{"formula": "A-type La₂O₃", "case": "F–Zr complex (FO–ZrLa), charge -1, spin 1/2, on the O site with 6 La at a mean 2.73 Å, about C1 symmetry, nucleus: La with 7 O at 2.30 to 2.92 Å, 3.68 Å from the atom with the most spin", "xc": "PBEsol on HSE06 geometries", "remark": "the cell is far too small for this state; the isotropic part lacks core polarization", "A_iso(¹³⁹La) [MHz]": 7.19, "anisotropic ¹³⁹La hyperfine coupling constant b (A∥ = a + 2b) [MHz]": 7.15}